{"compound": "iridium(IV) sulfide", "space_group": "P-1, No. 2", "method": "DFT (r2SCAN)", "density [g/cm³]": 7.78, "energy above competing phases [meV/atom]": 111, "cohesive energy [eV/atom]": 4.75, "states at Fermi level [per eV per atom]": 0.34, "experiment": "IrS2 (Pnma): density 8.43 g/cm³ (298 K), cohesive energy 4.77 eV per atom"}
{"compound": "Sb8 Se10 Ta55", "space_group": "C2, No. 5", "method": "DFT (r2SCAN)", "density [g/cm³]": 13.29, "energy above competing phases [meV/atom]": 76, "cohesive energy [eV/atom]": 6.85, "states at Fermi level [per eV per atom]": 0.63}
{"compound": "O18 Ru4 Ta5", "space_group": "P42/mnm, No. 136", "method": "DFT (r2SCAN)", "density [g/cm³]": 8.74, "energy above competing phases [meV/atom]": 29, "cohesive energy [eV/atom]": 6.64, "states at Fermi level [per eV per atom]": 0.14}
{"compound": "Mg1 Ni1 O2", "space_group": "R-3m, No. 166", "method": "r2SCAN+U", "density [g/cm³]": 5.18, "energy above competing phases [meV/atom]": 11}